With r2SCAN+rVV10, we obtain for a bilayer of α-In2Se3-type Ga2S3 (fourfold side down) in AbBcA BcCaB stacking (sites lettered from the bottom, anions in capitals) (remark: not checked against measurements) a calculated band gap of 0.64 eV.
Calculations on monoclinic (P21/c) Hf0.5Zr0.5O2 with Nb on 12.5% of the cation sites and compensating vacancies on 3.12% of the cation sites (stress-free, one quasi-random Zr14Hf13Nb4O64 cell) with r2SCAN+rVV10 (remark: not checked against measurements) yield a calculated band gap (counting any defect levels) of 3.53 eV.
Calculations on Ruddlesden-Popper Sr2HfO4 ((001) film at -2% biaxial strain, space group Pbca) with DD-PBE0 on r2SCAN+rVV10 geometries (remark: not checked against measurements) yield a calculated band gap of 6.44 eV.
Calculations on Lu-doped wurtzite AlN with Lu on 16.7% of cation sites ((0001) film at 0% biaxial strain, one quasi-random Al40Lu8N48 cell) with DFT-PBEsol (remark: the same calculation in HSE06 missed its lab check) yield a calculated band gap (counting any defect levels) of 3.51 eV.
With HSE06 on r2SCAN+rVV10 geometries, we obtain for ZrO₂ (polar orthorhombic, No. 29) doped with Ca and Ta on 3.12% and 6.25% of the cation sites respectively (stress-free, one quasi-random Zr29Ta2CaO64 cell, uniform polarization reversal with the polar and spacer layers swapping roles) (remark: the band's highest image may be no saddle; another path to the same state is lower) a calculated band gap (at the transition state) of 5.81 eV.
With HSE06 on r2SCAN+rVV10 geometries, we obtain for polar orthorhombic (Pca21) Hf0.5Zr0.5O2 with Si on 6.25% of the cation sites (clamped to the polar phase's (001) plane at -2% biaxial strain, in its own lowest orientation, one quasi-random Hf15Zr15Si2O64 cell) (remark: not checked against measurements) a calculated band gap (counting any defect levels) of 5.67 eV.
With HSE06 on r2SCAN+rVV10 geometries, we obtain for polar orthorhombic (Pca21) HfO2 with Sr on 6.25% of the cation sites and compensating vacancies on 3.12% of the O sites (stress-free, one quasi-random Hf30Sr2O62 cell, uniform polarization reversal through the tetragonal structure) (remark: the tetragonal structure is distorted) a calculated band gap (at the transition state) of 5.33 eV.
With DFT-r2SCAN, we obtain for Y-substituted AlN in the layered hexagonal phase, kept flat, with Y at 16.7% cation-site occupancy (clamped to the wurtzite phase's (0001) plane at -3% biaxial strain, one quasi-random Al40Y8N48 cell) (remark: the same calculation in HSE06 missed its lab check) a calculated band gap (counting any defect levels) of 2.30 eV.
Calculations on antipolar orthorhombic (Pbca) Hf0.5Zr0.5O2 with Sc on 6.25% of the cation sites and compensating vacancies on 1.56% of the O sites (clamped to the polar phase's (111) plane at -2% biaxial strain, in its own lowest orientation, one quasi-random Hf15Zr15Sc2O63 cell) with HSE06 on r2SCAN+rVV10 geometries (remark: not checked against measurements) yield a calculated band gap (counting any defect levels) of 5.05 eV.
With DFT-HSE06, we obtain for Pca2₁ Hf₀.₅Zr₀.₅O₂ with 18.8% Lu on cation sites, compensated by vacancies on 4.69% of O sites (stress-free, one quasi-random Hf13Zr13Lu6O61 cell) (remark: not checked against measurements; the polar phase is strongly distorted) a calculated band gap (counting any defect levels) of 4.95 eV.
With HSE06 on r2SCAN+rVV10 geometries, we obtain for the noncentrosymmetric orthorhombic Pca2₁ polymorph of HfO₂ ((001) film at +3% biaxial strain, lowest unconstrained path found for polarization reversal in 32 formula units) a calculated band gap (at the transition state) of 6.21 eV.
Calculations on Sc-doped wurtzite AlN with Sc on 41.7% of cation sites ((0001) film at 0% biaxial strain, one quasi-random Al28Sc20N48 cell, uniform polarization reversal through the layered hexagonal structure) with HSE06 on r2SCAN+rVV10 geometries yield a calculated band gap (at the transition state) of 2.29 eV.
Calculations on a van der Waals stack of two identically oriented H-MoTe₂ monolayers arranged as AbA BcB (sites lettered from the bottom, anions in capitals) with DFT (LDA) (remark: not checked against measurements) yield a calculated band gap of 0.97 eV.
Calculations on layered hexagonal (held flat) AlN with B on 4.17% of the cation sites (clamped to the wurtzite phase's (0001) plane at +1% biaxial strain, one quasi-random Al46B2N48 cell) with HSE06 on r2SCAN+rVV10 geometries (remark: this method missed its lab check) yield a calculated band gap (counting any defect levels) of 4.72 eV.
Calculations on rutile TiO₂ with 1 Ti replaced by Mg and 1 oxygen vacancy in a supercell of 8 formula units (lowest arrangement found, (110) film clamped to the lattice of MoO2, space group P1) with DD-PBE0 on r2SCAN+rVV10 geometries (remark: not checked against measurements; for one orientation of the dopants) yield a calculated band gap of 4.03 eV.
With DFT-PBEsol, we obtain for Pca21-phase HfO₂ with Zr on 50% of cation sites, the Zr dopants taking adjacent cation planes normal to the polar phase's c axis in succession (stress-free, Hf16Zr16O64 cell) a calculated band gap (counting any defect levels) of 3.96 eV.
With DFT-HSE06, we obtain for polar orthorhombic (Pca2_1) Hf₀.₅Zr₀.₅O₂, Sc on 6.25% of cation sites, compensating O vacancies on 1.56% of O sites, uncompensated O vacancies on 3.12% of O sites (stress-free, one quasi-random Hf15Zr15Sc2O61 cell) (remark: not checked against measurements) a calculated band gap (counting any defect levels) of 2.16 eV.
With HSE06 on r2SCAN+rVV10 geometries, we obtain for perovskite (SrTiO₃)_8 containing 4 substitutional Ba at Sr positions (one quasi-random cell, (110) film at +2% biaxial strain, space group Cc) (remark: not checked against measurements; for one orientation of the dopants) a calculated band gap of 3.75 eV.
Calculations on Yb-substituted GaN in the layered hexagonal phase, kept flat, with Yb at 25% cation-site occupancy (stress-free, one quasi-random Ga36Yb12N48 cell) with r2SCAN+rVV10 (remark: the same calculation in HSE06 missed its lab check; 4f levels left out) yield a calculated band gap (counting any defect levels) of 1.55 eV.
With r2SCAN+rVV10, we obtain for the nonpolar orthorhombic Pbcn polymorph of HfO₂ at cation fractions of 6.25% La and 3.12% W (stress-free, one quasi-random Hf29La2WO64 cell) (remark: not checked against measurements) a calculated band gap (counting any defect levels) of 3.34 eV.
Calculations on Hf₀.₅Zr₀.₅O₂ in the polar orthorhombic Pca2_1 structure with La replacing 6.25% and Y replacing 6.25% of the cations, charge-balanced by vacancies on 3.12% of the O sites (stress-free, one quasi-random Hf14Zr14La2Y2O62 cell, uniform polarization reversal with oxygen crossing the cation planes, through Pbcm) with HSE06 on r2SCAN+rVV10 geometries yield a calculated band gap (at the transition state) of 4.85 eV.
With HSE06 on r2SCAN+rVV10 geometries, we obtain for a SrTiO₃–SrHfO₃ perovskite superlattice with (111) orientation (2 and 2 cation planes in turn, stress-free, space group Pc) (remark: not checked against measurements) a calculated band gap of 4.19 eV.
With HSE06 on r2SCAN+rVV10 geometries, we obtain for HfO₂:Ce (Pca2₁, Ce on 6.25% of cation sites) ((001) film at -2% biaxial strain, one quasi-random Hf30Ce2O64 cell, uniform polarization reversal with the polar and spacer layers swapping roles) a calculated band gap (at the transition state) of 4.28 eV.
Calculations on anatase TiO₂:Ga,Li (2 Ga replacing Ti, 2 interstitial Li, 8-formula-unit cell) (lowest arrangement found, stress-free, space group P-1) with DD-PBE0 on r2SCAN+rVV10 geometries (remark: not checked against measurements) yield a calculated band gap of 3.63 eV.
Calculations on Pca2₁ HfO₂ with 9.38% Be on cation sites, compensated by vacancies on 4.69% of O sites (stress-free, one quasi-random Hf29Be3O61 cell) with DFT-r2SCAN (remark: not checked against measurements; the polar phase is strongly distorted; a more distorted form of the stress-free polar phase is lower) yield a calculated band gap (counting any defect levels) of 4.64 eV.
With HSE06 on r2SCAN+rVV10 geometries, we obtain for 5-layer WS₂ with AbA BcB AbA CaC AbA stacking (sites lettered from the bottom, anions in capitals) (remark: not checked against measurements) a calculated band gap of 1.66 eV.
Calculations on the nonpolar orthorhombic Pbcn polymorph of HfO₂ at cation fractions of 6.25% Ca and 6.25% Mo (stress-free, one quasi-random Hf28Ca2Mo2O64 cell) with DFT-r2SCAN (remark: not checked against measurements) yield a calculated band gap (counting any defect levels) of 2.50 eV.
With HSE06 on r2SCAN+rVV10 geometries, we obtain for the head-to-tail 90° (101) wall in oIII-phase (Pca21) Zr₀.₇₅Hf₀.₂₅O₂ (a twin that exchanges a and c, by the operation (c,-b,a), cations ordered with one Hf in each 12-atom cell) (remark: not checked against measurements) a calculated band gap (of a single domain, on the supercell's k-mesh) of 5.58 eV, a calculated band gap (with the walls, on the supercell's k-mesh) of 5.22 eV, a valence band edge relative to a single domain's of 0.28 eV, a conduction band edge relative to a single domain's of -0.08 eV and a size of the potential step across the wall of 0.18 eV.
Calculations on Sc-doped wurtzite GaN with Sc on 33.3% of cation sites ((0001) film at -2% biaxial strain, one quasi-random Ga32Sc16N48 cell, uniform polarization reversal through the layered hexagonal structure) with HSE06 on r2SCAN+rVV10 geometries yield a calculated band gap (at the transition state) of 3.46 eV.
With r2SCAN+rVV10, we obtain for HfO₂:Si (6.25 cat%) in the monoclinic P21/c phase (clamped to the polar phase's (001) plane at -1% biaxial strain, in its own lowest orientation, one quasi-random Hf30Si2O64 cell) (remark: not checked against measurements; the monoclinic phase is strongly distorted) a calculated band gap (counting any defect levels) of 4.78 eV.
With DFT-PBEsol, we obtain for Ga-doped tetragonal (P42/nmc) Hf₀.₅Zr₀.₅O₂ with Ga on 6.25% of cation sites and compensating vacancies on 1.56% of O sites (clamped to the polar phase's (001) plane at 0% biaxial strain, in its own lowest orientation, one quasi-random Hf15Zr15Ga2O63 cell) (remark: not checked against measurements; the tetragonal cell is distorted, and is tetragonal only on average) a calculated band gap (counting any defect levels) of 4.10 eV.
With HSE06 on r2SCAN+rVV10 geometries, we obtain for Hf₀.₅Zr₀.₅O₂:Ge (Pca2₁, Ge on 6.25% of cation sites) ((111) film at +2% biaxial strain, one quasi-random Hf15Zr15Ge2O64 cell, uniform polarization reversal through the tetragonal structure) (remark: the tetragonal structure is distorted) a calculated band gap (at the transition state) of 5.67 eV.